Computed values

With HSE, we obtain for a nickel-on-boron substitution (NiB) in zinc-blende BN (remark: less sure for a partly filled d or f shell; the host's gap may be too narrow; this method missed its lab check) an ε(+/0) − Ev of 0.16 eV, a donor ionization energy (+/0) of 5.63 eV, an acceptor ionization energy (0/-) of 2.74 eV, an Ec − ε(0/-) of 3.05 eV, an ε(-/2-) − Ev of 5.12 eV and an Ec − ε(-/2-) of 0.67 eV.
Calculations on a tantalum-on-zirconium substitution (TaZr) in ZrHfO4 [#65] with DD-RSH-CAM (remark: spin-orbit coupling matters here, and is left out; less sure for a partly filled d or f shell; the carriers may be the host's own; a charge may not be stable; this method missed its lab check) yield an acceptor ionization energy (0/-) of 5.92 eV and an Ec − ε(0/-) of 0.53 eV.
Calculations on interstitial Mo in amorphous La2O3 (mean of per-cell minimum-energy sites) with DD-PBE0 on r2SCAN geometries (remark: not checked against measurements; a learned potential made the glass; charge or spin leaves the guest in some cells; this method may prefer other sites) yield an ε(3+/+) − Ev of 3.93 eV.
With rev-vdW-DF2, we obtain for Sn-site Sb in free-standing SnO single layer (remark: such values missed their lab check) an ε(-/2-) − Ev of 3.13 eV, an Ec − ε(-/2-) of -0.08 eV, a (-1/-2) charge transition level relative to the vacuum level of -2.45 eV, an ε(+/-) − Ev of 2.07 eV, an Ec − ε(+/-) of 0.98 eV and a (+1/-1) charge transition level relative to the vacuum level of -3.51 eV.
Calculations on interstitial Ir in wurtzite GaN [P63mc] (net spin 1 μB at charge +2 and 0 μB at charge +1) with HSE (remark: one charge is never the lowest (negative U)) yield an ε(2+/+) − Ev of 0.94 eV and an Ec − ε(2+/+) of 2.27 eV.
Calculations on Y on Si's site in Si2ON2 [Cmc21] with HSE (remark: the host's gap may be too narrow; not checked against measurements) yield an ε(3+/0) − Ev of 0.64 eV, an Ec − ε(3+/0) of 5.96 eV, an acceptor ionization energy (0/-) of 1.01 eV and an Ec − ε(0/-) of 5.58 eV.
Calculations on interstitial Si in 4H-SiC [P63mc] (in its lowest form at each charge) with HSE (remark: one charge would lose its carrier to a band; not checked against measurements) yield an ε(0/2-) − Ev of 3.16 eV, a pressure dependence of the (0/-2) level above EV, d(ET − EV)/dP of 19 meV/GPa and a rate of change with pressure of EC − ET for the (0/-2) level of -17 meV/GPa.
With HSE, we obtain for interstitial B in cubic Y2O3 [Ia-3] (remark: a lower state may be missing; the host's gap may be too narrow; this method missed its lab check) an ε(3+/+) − Ev of 3.99 eV, an Ec − ε(3+/+) of 1.66 eV, an ε(+/0) − Ev of 4.62 eV, a donor ionization energy (+/0) of 1.03 eV, an acceptor ionization energy (0/-) of 4.94 eV and an Ec − ε(0/-) of 0.72 eV.
With r2SCAN+rVV10 + SOC, we obtain for Ni_W in free-standing monolayer 2H-WS2 (remark: such values missed their lab check) an ε(+/0) − Ev of 0.01 eV, a donor ionization energy (+/0) of 1.70 eV, a (+1/0) charge transition level relative to the vacuum level of -5.71 eV, an acceptor ionization energy (0/-) of 1.13 eV, an Ec − ε(0/-) of 0.58 eV and a (0/-1) charge transition level relative to the vacuum level of -4.59 eV.
Calculations on an interstitial Sr in organosilicate glass (SiCOH) with a methyl-to-Si ratio of 1 (mean of per-cell minimum-energy sites) with r2SCAN+rVV10 on r2SCAN geometries (remark: not checked against measurements; the glass is a bond-switching model) yield an ε(2+/0) − Ev of 3.45 eV.
With G0W0 from r2SCAN + r2SCAN relaxation energies, we obtain for an interstitial boron atom (B_i) in diamond-cubic Ge (remark: an unsure finite-size correction; a lower state may be missing; the guest may have taken a host atom's site; spin-orbit coupling matters here, and is left out; a charge may not be stable; not converged with the cell's size; not checked against measurements) an ε(+/0) − Ev of 0.55 eV.
Calculations on a carbon-on-oxygen substitution (CO) in rutile GeO2 with HSE (remark: the host's gap may be too narrow) yield an acceptor ionization energy (0/-) of 2.12 eV and an Ec − ε(0/-) of 1.69 eV.
With r²SCAN, we obtain for N on O's site in amorphous In-Ga oxide (In:Ga = 2:1) (at an O site originally bonded to In at 2.14 Å, In at 2.16 Å, In at 2.20 Å, In at 2.38 Å) (remark: a learned potential made the glass; not checked against measurements, and a related check on crystals missed; one site in one model) an ε(+/-) − Ev of 0.93 eV.
Calculations on a lithium-on-cadmium substitution (LiCd) in hexagonal CdSe with HSE (remark: spin-orbit coupling matters here, and is left out; not checked against measurements) yield an ε(+/-) − Ev of 0.14 eV and an Ec − ε(+/-) of 1.44 eV.
Calculations on an oxygen–zinc divacancy (VO–VZn) in zincite (ZnO) (energetically preferred configuration in each charge state) with DD-r2SCAN (remark: not checked against measurements) yield an ε(2+/+) − Ev of 0.53 eV, a pressure dependence of the (+2/+1) level above EV, d(ET − EV)/dP of -29 meV/GPa and a rate of change with pressure of EC − ET for the (+2/+1) level of 44 meV/GPa.
Calculations on Pt on Ti's site in rutile TiO2 [P42/mnm] with r2SCAN with HSE06 band edges (remark: spin-orbit coupling matters here, and is left out; less sure for a partly filled d or f shell; a charge may not be stable; the host's gap is unsure) yield an ε(-/2-) − Ev of 2.88 eV and an Ec − ε(-/2-) of 0.50 eV.
With PBEsol on r2SCAN geometries, we obtain for interstitial Sb in amorphous Si3N4 (mean of per-cell minimum-energy sites) (remark: not checked against measurements; a learned potential made the glass; the guest binds to a flaw of the glass in some cells) an ε(3+/+) − Ev of 0.71 eV and an ε(+/-) − Ev of 1.67 eV.
Calculations on the Ti adatom defect in free-standing monolayer WSe2 (2H phase) with r2SCAN+rVV10 + SOC (remark: such values missed their lab check) yield an ε(2+/+) − Ev of -0.47 eV, an Ec − ε(2+/+) of 1.88 eV and a (+2/+1) charge transition level relative to the vacuum level of -5.56 eV.
Calculations on Janus 2H WSSe monolayer (no substrate) with substitutional N_Se with HSE (remark: such values missed their lab check) yield an ε(+/0) − Ev of -0.13 eV, a donor ionization energy (+/0) of 2.37 eV, a (+1/0) charge transition level relative to the vacuum level of -5.94 eV, an acceptor ionization energy (0/-) of 0.92 eV, an Ec − ε(0/-) of 1.32 eV and a (0/-1) charge transition level relative to the vacuum level of -4.90 eV.
Calculations on MoS2 (2H, freestanding monolayer, 2% biaxial tension) with S in place of one Mo atom with dielectric-dependent range-separated hybrid r2SCAN (remark: such values missed their lab check) yield an ε(+/0) − Ev of 0.31 eV, a donor ionization energy (+/0) of 1.93 eV, a (+1/0) charge transition level relative to the vacuum level of -6.20 eV, an acceptor ionization energy (0/-) of 1.65 eV, an Ec − ε(0/-) of 0.59 eV and a (0/-1) charge transition level relative to the vacuum level of -4.86 eV.
With HSE, we obtain for N on O's site next to Sn on In's site in InGaZnO4 [P2/m] (with its cations ordered, in its lowest form at each charge) (remark: the pair may not be bound; not checked against measurements) an ε(+/0) − Ev of 0.97 eV, a pressure dependence of the (+1/0) level above EV, d(ET − EV)/dP of -20 meV/GPa and a rate of change with pressure of EC − ET for the (+1/0) level of 43 meV/GPa.
Calculations on an interstitial hydrogen atom (H_i) in polar orthorhombic HfO2 [#29] (spin-polarized, total moment 1 μB at charge state 0 and 0 μB at charge state -1, not the lowest-energy structure but a metastable one at charge state 0) with HSE (remark: one charge is never the lowest (negative U)) yield an acceptor ionization energy (0/-) of 2.58 eV and an Ec − ε(0/-) of 3.50 eV.
Calculations on a hafnium-on-magnesium substitution (HfMg) in Al2MgO4 spinel [#227] with HSE (remark: spin-orbit coupling matters here, and is left out; less sure for a partly filled d or f shell; the host's gap may be too narrow) yield an ε(2+/+) − Ev of 5.84 eV, an Ec − ε(2+/+) of 1.34 eV, an ε(+/0) − Ev of 6.72 eV and a donor ionization energy (+/0) of 0.47 eV.
Calculations on an interstitial ruthenium atom (Ru_i) in wurtzite AlN [#186] with r2SCAN with HSE06 band edges (remark: a lower state may be missing; less sure for a partly filled d or f shell; the host's gap may be too narrow) yield an ε(+/0) − Ev of 3.78 eV, a donor ionization energy (+/0) of 1.81 eV, an acceptor ionization energy (0/-) of 4.24 eV and an Ec − ε(0/-) of 1.36 eV.
With DD-r2SCAN, we obtain for substitutional palladium (PdSi) in diamond cubic Si [#227] (energetically preferred configuration in each charge state) (remark: the spin is unsure) an acceptor ionization energy (0/-) of 0.86 eV, a pressure dependence of the (0/-1) level above EV, d(ET − EV)/dP of 0 meV/GPa and a rate of change with pressure of EC − ET for the (0/-1) level of -17 meV/GPa. When Si (Fd-3m) is measured, the defect level above the valence band is 0.34 eV (for Pd, acceptor).
With G0W0 from r2SCAN + r2SCAN+rVV10 relaxation energies, we obtain for a carbon-on-sulfur substitution (CS) in 1T-HfS2 [#164] (remark: not converged with the cell's size; not checked against measurements) an ε(2+/+) − Ev of 0.76 eV.
Calculations on Ti on Al's site in In3AlAs4 [P-43m] (an ordered alloy) with DD-RSH-CAM (remark: spin-orbit coupling matters here, and is left out; less sure for a partly filled d or f shell; this method missed its lab check) yield an ε(+/0) − Ev of 0.29 eV and a donor ionization energy (+/0) of 0.86 eV.
Calculations on an interstitial carbon atom (C_i) in CuAu-I AlGaAs2 (alloy with ordered site occupancies) with r2SCAN with HSE06 band edges (remark: a lower state may be missing; a charge may not be stable) yield an acceptor ionization energy (0/-) of 1.35 eV, an Ec − ε(0/-) of 0.49 eV, an ε(-/2-) − Ev of 1.43 eV and an Ec − ε(-/2-) of 0.42 eV.
Calculations on the H adatom defect in free-standing monolayer MoSe2 (2H phase) with r2SCAN+rVV10 + SOC (remark: the same atoms are lower as another defect; such values missed their lab check) yield an ε(+/0) − Ev of 0.60 eV, a donor ionization energy (+/0) of 0.86 eV, a (+1/0) charge transition level relative to the vacuum level of -4.88 eV, an acceptor ionization energy (0/-) of 1.43 eV, an Ec − ε(0/-) of 0.03 eV and a (0/-1) charge transition level relative to the vacuum level of -4.05 eV.
Calculations on a pair made of a silicon-on-nitrogen antisite and a nitrogen vacancy (SiN–VN) in β-Si3N4 (on N bonded to 3 Si at 1.74 Å on average and N bonded to 3 Si at 1.74 Å on average, magnetization 0 μB per cell at charge 0 and 1 μB per cell at charge -1, not the lowest-energy form at charge 0) with HSE (remark: one charge is never the lowest (negative U)) yield an acceptor ionization energy (0/-) of 2.88 eV and an Ec − ε(0/-) of 2.89 eV.
With HSE, we obtain for a vacancy of Se beside a vacancy of Se across the layer in free-standing monolayer SnSe (puckered) (remark: one charge is never the lowest in HSE06 (negative U); such values missed their lab check) an ε(+/0) − Ev of 0.39 eV, a donor ionization energy (+/0) of 1.21 eV and a (+1/0) charge transition level relative to the vacuum level of -4.38 eV.
With DD-RSH-CAM, we obtain for a phosphorus-on-titanium substitution (PTi) in tetragonal TiPbO3 [#99] (remark: this method missed its lab check) an ε(+/0) − Ev of 2.72 eV, a donor ionization energy (+/0) of 1.16 eV, an acceptor ionization energy (0/-) of 3.58 eV and an Ec − ε(0/-) of 0.30 eV.